Calculated properties

Calculations on ZrTiSi4 in Amm2 (+0.5% biaxial strain in the (001) plane) with PET-MAD-S 1.6 (machine-learned potential) yield an energy relative to the unstrained structure of 0.712 meV/atom and a direction-averaged in-plane stress σip (positive for tension) of 1.463 GPa. With PET-OMat-S (machine-learned potential), we obtain for PdCrO2 in C2/m, #12 ((001) plane strained biaxially by +1%) (remark: doubtful) an energy relative to the unstrained structure of 1.836 meV/atom and a direction-averaged in-plane stress σip (positive for tension) of 2.458 GPa. Calculations on NaTi2O3 in P-3m1 (-3.6% uniaxial strain along [11-20]) with MACE-MPA-0 (machine-learned potential) yield an energy relative to the unstrained structure of 5.661 meV/atom and an axial stress under uniaxial loading (tensile positive) of -4.682 GPa. Calculations on magnesium metasilicate in C2/m, #12 ((100) plane strained biaxially by +3%) with rigid-ion Morse (force field) yield an energy relative to the unstrained structure of 15.99 meV/atom and a direction-averaged in-plane stress σip (positive for tension) of 8.177 GPa. With DFT (PBE), we obtain for a sheet of Sb4SeTe5 (under an in-plane biaxial strain of +2%) an energy relative to the unstrained structure of 5.637 meV/atom and an average in-plane stress σ2D (+ tensile, − compressive) of 1.407 N/m. With DFT (PBEsol), we obtain for BaPbHfZrO6 in Pmmm, #47 ((001) plane strained biaxially by +3%) an energy relative to the unstrained structure of 23.13 meV/atom and a direction-averaged in-plane stress σip (positive for tension) of 8.427 GPa. With PET-OMAD-S (machine-learned potential), we obtain for a sheet of HfSn3Se8 (under an in-plane biaxial strain of +1%) an energy relative to the unstrained structure of 1.865 meV/atom and an average in-plane stress σ2D (+ tensile, − compressive) of 0.705 N/m. With DFT-LDA, we obtain for a sheet of indium monoselenide (under an in-plane biaxial strain of +3%) an energy relative to the unstrained structure of 10.31 meV/atom and an average in-plane stress σ2D (+ tensile, − compressive) of 0.980 N/m. With GFN1-xTB (tight binding), we obtain for InN in F-43m (-2.4% biaxial strain in the (001) plane) an energy relative to the unstrained structure of 6.714 meV/atom and a direction-averaged in-plane stress σip (positive for tension) of -2.596 GPa. With PET-OMat-S (machine-learned potential), we obtain for 4H-silicon carbide ((0001) plane strained biaxially by -1.5%) an energy relative to the unstrained structure of 8.879 meV/atom and a direction-averaged in-plane stress σip (positive for tension) of -9.296 GPa. Calculations on In4GaAlP6 in Cm, #8 ([001]–[010] shear strain: +2.25%) with DFT (PBEsol) yield an energy relative to the unstrained structure of 0.919 meV/atom and a shear stress σs of 0.554 GPa. With PBE+D3, we obtain for zinc-blende InAs in F-43m (+2% uniaxial strain along [001]) an energy relative to the unstrained structure of 1.160 meV/atom and an axial stress under uniaxial loading (tensile positive) of 0.910 GPa.